First-principles data

adsorbed CC(O)O on Ru(0001) by r²SCAN+rVV10//rev-vdW-DF2 (remark: the same calculation in rev-vdW-DF2 missed its lab check) => formation energy E_f with respect to gaseous CH₄, H₂O and H₂ 3.22 eV
interstitial O in amorphous InGaZnO₄ (cooling rate of 270 × 10¹² K/s), at a site where it rests at charge 0 as a peroxide ion, with O bonded to Ga at 2.10 Å, In at 2.19 Å, Ga at 2.28 Å, and O bonded to In at 2.22 Å, In at 2.24 Å, Fermi level at the conduction band minimum, against ½O2 by r²SCAN (remark: a learned potential made the glass; not checked against measurements, and a related check on crystals missed; one site in one model; includes a lasting rearrangement of the glass) => energy of formation for charge state -2 -1.25 eV